Within r2SCAN on HSE06 geometries, a Sc_Hf-Nb_Hf pair in monoclinic HfO₂ (charge +1, spin 1/2, about C1 symmetry, nucleus: Nb with 7 O at 1.88 to 2.28 Å, part of the defect, 4.27 Å from the atom with the most spin) (remark: not checked against measurements) is found to have a ⁹³Nb quadrupole coupling constant e²Qq/h of -54.2 MHz.
C on O's site next to Nb on Zr's site in monoclinic ZrO2 (P21/c) (charge -2, spin 1/2, on the O site with 4 Zr at a mean 2.21 Å, about C1 symmetry, nucleus: Nb with 1 C at 2.02 Å and 6 O at 2.10 to 2.33 Å, part of the defect and with the most spin) was studied in r2SCAN on HSE06 geometries (remark: not checked against measurements; the sign means little, as η is near 1), where its ⁹³Nb quadrupole coupling constant e²Qq/h equals 94.4 MHz.